{"formula": "CaMg2As2 (calcium magnesium arsenide)", "sg": "P-3m1", "xc": "r²SCAN", "net moment [μB per atom]": 0.00}
{"formula": "Mn2MoF7 (manganese molybdenum fluoride)", "sg": "C2", "xc": "r²SCAN", "net moment [μB per atom]": 0.00}
{"formula": "Ba2MnZn2As2O2", "sg": "I4/mmm", "xc": "r²SCAN", "remark": "the magnetic order is undecided", "net moment [μB per atom]": 0.00}
{"formula": "K2NiVF6 (potassium nickel vanadium fluoride)", "sg": "Fm-3m", "xc": "r2SCAN+U", "net moment [μB per atom]": 0.50}